DFT results

Task: estimate the LAK result for neutral $\mathrm{V_{Te}}$ (next to 4 Ge and 2 Sn) in monoclinic SnGe$_3$SeTe$_3$ (Cm) (simulation box of 48 atoms).
Answer: computed ε(lowest unoccupied) − ε(highest occupied) 0.143 eV

Task: estimate the SOGGA11-X result for Ge substituting for Ta in KTaO3 (C2/m) (1 in 6).
Answer: computed ε(lowest unoccupied) − ε(highest occupied) 4.918 eV, net μ$_{spin}$ per cell 1 μB and maximum atom-resolved spin moment 0.732 μB

Task: estimate the r2SCAN0 result for $\mathrm{C_{N}}$ in tetragonal SrTaNO$_2$ (I4cm) (1 out of 8).
Answer: computed ε(lowest unoccupied) − ε(highest occupied) 2.175 eV, net μ$_{spin}$ per cell 1 μB and maximum atom-resolved spin moment 0.367 μB

Q: What does PBE0-1/3 give for monoclinic CuBa2TeO6 (C2/m, #12)?
A: The computed ε(lowest unoccupied) − ε(highest occupied) is 4.885 eV and the maximum atom-resolved spin moment is 0.799 μB.

Q: What does PBEsol give for Cd substituting for Al in AlSb (Pa-3) (1 in 16)?
A: The computed ε(lowest unoccupied) − ε(highest occupied) is 0.000 eV.

Q: What does vdW-DF3-opt1 give for neutral $\mathrm{V_{In}}$ (site 2 of 7) in triclinic In$_7$P$_2$Sb$_5$ (P1) (simulation box of 28 atoms)?
A: The computed ε(lowest unoccupied) − ε(highest occupied) is 0.000 eV.

Q: What does PBEsol give for neutral $\mathrm{V_{Hg}}$ (site 4 of 7) in triclinic CdHg$_7$S$_3$Te$_5$ (P1) (simulation box of 32 atoms)?
A: The computed ε(lowest unoccupied) − ε(highest occupied) is 0.000 eV.

Q: What does vdW-DF-cx give for Rh substituting for Zn in rock-salt ZnO (Fm-3m) (1 in 16)?
A: The computed ε(lowest unoccupied) − ε(highest occupied) is 0.000 eV.

Q: What does optB86b-vdW give for S substituting for As (next to 4 Al) in GaAl2AsSb2 (P3m1) (1 in 8)?
A: The computed ε(lowest unoccupied) − ε(highest occupied) is 0.000 eV.

Task: estimate the revPBE0 result for $\mathrm{Sr_{La}}$ (6-fold site) in orthorhombic La$_3$NbO$_7$ (C222$_1$) (8.33% Sr substitution).
Answer: computed ε(lowest unoccupied) − ε(highest occupied) 0.000 eV, net μ$_{spin}$ per cell 1 μB and maximum atom-resolved spin moment 0.283 μB

Task: estimate the HSE06+D3(BJ) result for $\mathrm{Fe_{Cu}}$ in orthorhombic CuC$_2$N$_3$ (Cmcm) (1 out of 6).
Answer: computed ε(lowest unoccupied) − ε(highest occupied) 1.301 eV

Q: What does optB86b-vdW give for chalcopyrite ZnGeAs$_2$?
A: The computed ε(lowest unoccupied) − ε(highest occupied) is 0.113 eV.

Task: estimate the PBEsol result for neutral $\mathrm{V_{In}}$ (next to 2 As and 2 P) in monoclinic In$_5$P$_2$AsSb$_2$ (Cm) (simulation box of 30 atoms).
Answer: computed ε(lowest unoccupied) − ε(highest occupied) 0.000 eV

Q: What does LDA give for rock-salt YN (Fm-3m)?
A: The computed ε(lowest unoccupied) − ε(highest occupied) is 0.094 eV.

Q: What does DD-RSH-CAM give for a neutral In vacancy (site 2 of 2) in CsKIn2I4 (P2/m) (32-atom cell) (remark: doubtful: the run may have ended in a false, metastable or unconverged electronic or spin state)?
A: The computed ε(lowest unoccupied) − ε(highest occupied) is 0.000 eV.

Task: estimate the PBEsol result for monoclinic In$_3$AlAs$_4$ (Pm).
Answer: computed ε(lowest unoccupied) − ε(highest occupied) 0.070 eV

Task: estimate the r²SCAN result for $\mathrm{Cd_{In}}$ in rhombohedral InGaP$_2$ (R-3m) (1 out of 8) (remark: doubtful: the moment doesn't fit the electron count, so bands are partly filled on this k-mesh).
Answer: computed ε(lowest unoccupied) − ε(highest occupied) 0.000 eV

Q: What does B3LYP give for $\mathrm{Cd_{In}}$ (4-fold site) in rhombohedral MgZnIn$_4$O$_8$ (R3m) (25% Cd substitution)?
A: The computed ε(lowest unoccupied) − ε(highest occupied) is 0.000 eV, the net μ$_{spin}$ per cell is 1 μB and the maximum atom-resolved spin moment is 0.185 μB.

Q: What does PBEsol give for $\mathrm{P_{Te}}$ (site 3 of 4) in trigonal CdHg$_5$S$_2$Te$_4$ (P3m1) (1 out of 12)?
A: The computed ε(lowest unoccupied) − ε(highest occupied) is 0.000 eV.

Task: estimate the r²SCAN result for a neutral In vacancy (next to 4 P) in In2Al3P2Sb3 (Cm) (30-atom cell) (remark: doubtful: the moment doesn't fit the electron count, so bands are partly filled on this k-mesh).
Answer: computed ε(lowest unoccupied) − ε(highest occupied) 0.000 eV

Q: What does DSH give for $\mathrm{Ge_{As}}$ in trigonal BaMgAsH (P3m1) (1 out of 9)?
A: The computed ε(lowest unoccupied) − ε(highest occupied) is 1.366 eV, the net μ$_{spin}$ per cell is 1 μB and the maximum atom-resolved spin moment is 0.328 μB.

Q: What does HSE06 give for $\mathrm{Ta_{Ti}}$ in rhombohedral SnB$_2$TiO$_6$ (R-3) (1 out of 4)?
A: The computed ε(lowest unoccupied) − ε(highest occupied) is 0.793 eV, the net μ$_{spin}$ per cell is 1 μB and the maximum atom-resolved spin moment is 0.710 μB.

Q: What does PBEsol+D3(BJ) give for Se substituting for S (site 2 of 3) in Rb2Ag4S3 (C2/m) (1 in 12)?
A: The computed ε(lowest unoccupied) − ε(highest occupied) is 0.071 eV.

Q: What does rVV10 give for $\mathrm{Co_{Te}}$ (site 3 of 3) in monoclinic As$_2$Te$_3$ (1 out of 18)?
A: The computed ε(lowest unoccupied) − ε(highest occupied) is 0.000 eV.

Task: estimate the PBEsol result for neutral $\mathrm{Sb_{i}}$ in monoclinic HfMoSb$_4$ (Cm) (simulation box of 48 atoms).
Answer: computed ε(lowest unoccupied) − ε(highest occupied) 0.000 eV

Q: What does PBEsol give for In substituting for Zn (site 1 of 3) in HgZn2O3 (Fdd2) (1 in 8)?
A: The computed ε(lowest unoccupied) − ε(highest occupied) is 0.000 eV.

Task: estimate the B3LYP result for tetragonal InGaAsSb (P-4m2).
Answer: computed ε(lowest unoccupied) − ε(highest occupied) 0.197 eV

Task: estimate the HSE06 result for neutral $\mathrm{Sn_{i}}$ in trigonal Sn$_5$Ge$_{10}$Si (P3m1) (simulation box of 48 atoms).
Answer: computed ε(lowest unoccupied) − ε(highest occupied) 0.000 eV

Task: estimate the mTASK result for $\mathrm{Te_{N}}$ in 3R β-CuCNS (1 out of 13) (remark: doubtful: differences from other cells or methods may come from unequal k-meshes, smearings or other settings).
Answer: computed ε(lowest unoccupied) − ε(highest occupied) 0.000 eV

Task: estimate the r2SCAN+rVV10 result for $\mathrm{Hg_{Ag}}$ in monoclinic Ag$_2$MnF$_5$ (C2/c) (1 out of 8).
Answer: computed ε(lowest unoccupied) − ε(highest occupied) 0.528 eV

Task: estimate the HSE06 result for a neutral Ge vacancy (site 6 of 11) in Sn3Ge11Si2 (P3m1) (48-atom cell).
Answer: computed ε(lowest unoccupied) − ε(highest occupied) 0.000 eV and maximum atom-resolved spin moment 0.129 μB

Q: What does PBEsol give for a neutral Pb vacancy (site 3 of 4) in Pb7SeTe6 (I4/mmm) (28-atom cell)?
A: The computed ε(lowest unoccupied) − ε(highest occupied) is 0.179 eV.